{"compound": "GaAl7As4Sb4", "space_group": "R3m", "system": "neutral Al-on-As antisite (site 4 of 4), 48-atom cell", "method": "SOGGA", "remark": "doubtful: the moment doesn't fit the electron count, so bands are partly filled on this k-mesh", "total spin magnetic moment of the cell [μB]": 1.248, "maximum local spin moment [μB]": 0.081}
{"compound": "fergusonite LaNbO4", "space_group": "C2/c", "system": "Y substituting for Nb, 1 in 4", "method": "DFT (PBEsol)", "total spin magnetic moment of the cell [μB]": 2, "maximum local spin moment [μB]": 0.379}
{"compound": "NiCa2Te4O10Cl2", "space_group": "P-1", "system": "neutral oxygen vacancy (V_O) (site 5 of 5), supercell of 38 atoms", "method": "r2SCAN+rVV10", "total spin magnetic moment of the cell [μB]": 4, "maximum local spin moment [μB]": 1.646}
{"compound": "Mg3MoO6", "space_group": "R3", "system": "neutral Mg vacancy (site 3 of 3), 70-atom cell", "method": "DFT-LDA", "total spin magnetic moment of the cell [μB]": 2, "maximum local spin moment [μB]": 0.229}
{"compound": "WO3", "space_group": "P6_3/mcm", "system": "oxygen-site phosphorus (P_O) (next to 1 W), 1 of 18 replaced", "method": "DFT (PBEsol)", "remark": "doubtful: the cell isn't fully relaxed", "total spin magnetic moment of the cell [μB]": 0.630, "maximum local spin moment [μB]": 0.318}
{"compound": "SrCaCr2O8", "space_group": "I-4m2", "system": "neutral F interstitial, 36-atom cell", "method": "optPBE-vdW", "total spin magnetic moment of the cell [μB]": 1.002, "maximum local spin moment [μB]": 0.467}
{"compound": "tavorite-type NiLiSO4F", "system": "neutral nickel vacancy (V_Ni) (site 2 of 2), supercell of 32 atoms", "method": "PBEsol+U", "total spin magnetic moment of the cell [μB]": 4, "maximum local spin moment [μB]": 2.031}
{"compound": "GeS2", "space_group": "Fdd2", "system": "sulfur-site bismuth (Bi_S) (site 2 of 3), 1 of 24 replaced", "method": "DFT (PBEsol)", "total spin magnetic moment of the cell [μB]": 1, "maximum local spin moment [μB]": 0.303}
{"compound": "Sn6Mn6Sc", "space_group": "P6/mmm", "system": "tin-site antimony (Sb_Sn) (site 3 of 3), 1 of 18 replaced", "method": "DFT (PBEsol)", "remark": "doubtful", "total spin magnetic moment of the cell [μB]": 37.08}
{"compound": "chalcopyrite AgInSe2", "space_group": "I-42d", "system": "Sc substituting for Ag, 1 in 10", "method": "DFT (PBEsol)", "remark": "doubtful", "total spin magnetic moment of the cell [μB]": 0.245, "maximum local spin moment [μB]": 0.050}
{"compound": "Cd6SSe2Te3", "space_group": "C222", "system": "selenium-site antimony (Sb_Se), 1 of 4 replaced", "method": "r2SCAN+D4", "remark": "doubtful", "total spin magnetic moment of the cell [μB]": 0.184, "maximum local spin moment [μB]": 0.059}
{"compound": "Ga3Al4P7", "space_group": "R3", "system": "neutral Al vacancy (site 1 of 2), 28-atom cell", "method": "r2SCAN meta-GGA", "total spin magnetic moment of the cell [μB]": 3, "maximum local spin moment [μB]": 0.376}
{"compound": "Mg2PdO4", "space_group": "Cmmm", "system": "Cu substituting for Pd, 1 in 4", "method": "r2SCAN+rVV10", "total spin magnetic moment of the cell [μB]": 1, "maximum local spin moment [μB]": 0.465}
{"compound": "NbSe2Br2", "space_group": "C2/m", "system": "selenium-site phosphorus (P_Se) (site 1 of 2), 1 of 20 replaced", "method": "r2SCAN+D3(BJ)-ATM", "total spin magnetic moment of the cell [μB]": 1, "maximum local spin moment [μB]": 0.349}
{"compound": "orthorhombic perovskite TiBaO3", "system": "titanium-site arsenic (As_Ti), 1 of 6 replaced", "method": "r2SCAN meta-GGA", "remark": "doubtful", "total spin magnetic moment of the cell [μB]": 1}
{"compound": "Sc7YN8", "space_group": "P4/mmm", "system": "nitrogen-site carbon (C_N) (site 3 of 5), 6.25% C doping", "method": "r2SCAN meta-GGA", "remark": "doubtful", "total spin magnetic moment of the cell [μB]": 0.180, "maximum local spin moment [μB]": 0.076}
{"compound": "Mn3GaN", "space_group": "R-3m", "system": "O substituting for N, 1 in 7", "method": "HSE06 hybrid DFT", "total spin magnetic moment of the cell [μB]": 65.33, "maximum local spin moment [μB]": 2.977}
{"compound": "InNa3Cl6", "space_group": "R3", "system": "neutral chlorine interstitial (Cl_i), supercell of 30 atoms", "method": "r2SCAN meta-GGA", "total spin magnetic moment of the cell [μB]": 1, "maximum local spin moment [μB]": 0.431}
{"compound": "ordered Cs0.75Rb0.25Br", "space_group": "I4/mmm", "system": "neutral bromine interstitial (Br_i), supercell of 32 atoms", "method": "r2SCAN+rVV10", "total spin magnetic moment of the cell [μB]": 1, "maximum local spin moment [μB]": 0.464}
{"compound": "ordered Sc0.5Al0.5N", "space_group": "R3m", "system": "nitrogen-site sulfur (S_N) (next to 4 Sc), 1 of 16 replaced", "method": "AM05", "total spin magnetic moment of the cell [μB]": 0.996, "maximum local spin moment [μB]": 0.170}
{"compound": "OsRb2F2Cl4", "space_group": "C2/m", "system": "neutral rubidium vacancy (V_Rb), supercell of 36 atoms", "method": "r2SCAN+D3(BJ)", "total spin magnetic moment of the cell [μB]": 9, "maximum local spin moment [μB]": 1.251}
{"compound": "YCoC", "space_group": "P42/mmc", "system": "N substituting for C, 1 in 8", "method": "HSEsol", "remark": "doubtful", "total spin magnetic moment of the cell [μB]": 14.62}
{"compound": "hexagonal InGdO3", "system": "indium-site zinc (Zn_In), 1 of 6 replaced", "method": "r2SCAN meta-GGA", "total spin magnetic moment of the cell [μB]": 43, "maximum local spin moment [μB]": 6.926}
{"compound": "ZnBa3N2O", "space_group": "P4/mmm", "system": "nitrogen-site silicon (Si_N), 1 of 8 replaced", "method": "r2SCAN meta-GGA", "total spin magnetic moment of the cell [μB]": 1, "maximum local spin moment [μB]": 0.174}